| compound | space group | system | theory | remark | work function [eV] |
|---|---|---|---|---|---|
| Ti3In2 | R-3m | (10-11) surface, 7.8 Å film | DFT (PBEsol) | - | 4.17 |
| MgIrZn | - | (110)-oriented slab, about 9 Å thick, with Cd for the outermost Mg | WC | - | 4.68 |
| CrCo3 | - | (0001)-oriented slab, about 8 Å thick, with Fe for the outermost Co | DFT-LDA | doubtful | 5.53 |
| PbS2 | - | (010) film, about 10 Å thick, with Mn for the outermost Pb | DFT (PBEsol) | - | 4.95 |